{"formula": "rubidium silver selenide (RbAg5Se3)", "sg": "P4/nbm", "case": "relaxed using the r2SCAN functional", "xc": "r2SCAN with spin–orbit coupling + Boltzmann transport with a constant relaxation time", "remark": "the same calculation in r2SCAN missed its lab check on Hall coefficients for a constant mean free path; its Fermi surface is small, so slight doping could change this greatly; a component's sign depends on the scattering that is assumed; so anisotropic that a polycrystal's value can lie far from the mean", "ordinary RH (B ∥ a, B → 0, 295 K) [×10⁻¹⁰ m³/C]": -905, "normal Hall coefficient at 295 K in a weak magnetic field parallel to c (negative for n-type conduction) [×10⁻¹⁰ m³/C]": -664, "directional mean of the ordinary Hall coefficient for ωcτ ≪ 1 at 295 K (RH < 0 for electrons) [×10⁻¹⁰ m³/C]": -825}